Calculated properties

La4N2Te2Se [C2/m, No. 12]
functional: r2SCAN+rVV10
formation enthalpy: -2.00 eV atom⁻¹

Ca2LaCu2 [P4/mbm, No. 127]
functional: r2SCAN meta-GGA
formation enthalpy: -0.05 eV atom⁻¹

ordered Ti2Sn0.5Si0.5C [P-6m2, No. 187]
functional: r2SCAN meta-GGA
formation enthalpy: -0.82 eV atom⁻¹

LaMg9Pd3 [C2/m]
functional: r2SCAN meta-GGA
formation enthalpy: -0.39 eV atom⁻¹

Mg2Cu3Ga [P63/mmc, No. 194]
functional: r2SCAN meta-GGA
formation enthalpy: -0.24 eV atom⁻¹

FeInCr2O8 [C2/m, No. 12]
functional: r2SCAN+U
formation enthalpy: -1.72 eV atom⁻¹

Cs4BaU3S12 [Im-3m, No. 229]
functional: r2SCAN+rVV10
formation enthalpy: -1.55 eV atom⁻¹

Cs2Ag2ZrS4 [C222, No. 21]
functional: r2SCAN+rVV10
formation enthalpy: -1.23 eV atom⁻¹

KCaAsO4·8H2O [Amm2, No. 38]
functional: r2SCAN+rVV10
formation enthalpy: -1.37 eV atom⁻¹

BaLaGaS4 [P21/m]
functional: r2SCAN+rVV10
formation enthalpy: -1.97 eV atom⁻¹

TiMnRhPt [F-43m, No. 216]
functional: r2SCAN meta-GGA
formation enthalpy: -0.76 eV atom⁻¹

Mg2GaGe [Amm2, No. 38]
functional: r2SCAN meta-GGA
formation enthalpy: -0.19 eV atom⁻¹

MgAu6Zn8 [R-3, No. 148]
functional: r2SCAN meta-GGA
formation enthalpy: -0.25 eV atom⁻¹

Sc2RhAl [F-43m, No. 216]
functional: r2SCAN meta-GGA
formation enthalpy: -0.70 eV atom⁻¹

GaSF [P3m1, No. 156]
functional: r2SCAN+rVV10
formation enthalpy: -1.62 eV atom⁻¹

B2 TaRu
functional: r2SCAN meta-GGA
formation enthalpy: -0.33 eV atom⁻¹

BaEuCu2P2 [P-3m1]
functional: r2SCAN meta-GGA
formation enthalpy: -0.95 eV atom⁻¹

Ca2MgPd3As4 [P-4m2, No. 115]
functional: r2SCAN meta-GGA
formation enthalpy: -0.82 eV atom⁻¹

BiPdIn2S6 [P21/m, No. 11]
functional: r2SCAN+rVV10
formation enthalpy: -0.48 eV atom⁻¹

Y2O3 [P21/m, No. 11]
functional: r2SCAN meta-GGA
formation enthalpy: -3.79 eV atom⁻¹
expt.: Y2O3 (cubic, Ia-3): formation enthalpy -455.4 kcal/mol (298 K)

La3Mg2Pt3In [Amm2, No. 38]
functional: r2SCAN meta-GGA
formation enthalpy: -1.01 eV atom⁻¹

Ru3Pt [P-6m2, No. 187]
functional: r2SCAN meta-GGA
formation enthalpy: 0.00 eV atom⁻¹

FrCeCuS3 [Cmcm, No. 63]
functional: r2SCAN+rVV10
formation enthalpy: -1.60 eV atom⁻¹

SrPtSb [P63/mmc, No. 194]
functional: r2SCAN+rVV10
formation enthalpy: -1.05 eV atom⁻¹

CsCr5Se8 [C2/m]
functional: r2SCAN meta-GGA
formation enthalpy: -0.97 eV atom⁻¹

Mg6Pd5As [Immm, No. 71]
functional: r2SCAN meta-GGA
formation enthalpy: -0.65 eV atom⁻¹

ordered Ta0.5Nb0.5W3 [P4/mmm, No. 123]
functional: r2SCAN meta-GGA
formation enthalpy: -0.08 eV atom⁻¹

Ni2ZnAl [Fm-3m, No. 225]
functional: r2SCAN meta-GGA
formation enthalpy: -0.46 eV atom⁻¹

SrRh2Cu [R3m, No. 160]
functional: r2SCAN meta-GGA
formation enthalpy: -0.16 eV atom⁻¹

RuMo2Se4 [P-1, No. 2]
functional: r2SCAN meta-GGA
formation enthalpy: -0.68 eV atom⁻¹

LiCe4OS6 [P63mc, No. 186]
functional: r2SCAN meta-GGA
formation enthalpy: -2.46 eV atom⁻¹

Ba2RhPd [P21/m]
functional: r2SCAN meta-GGA
formation enthalpy: -0.34 eV atom⁻¹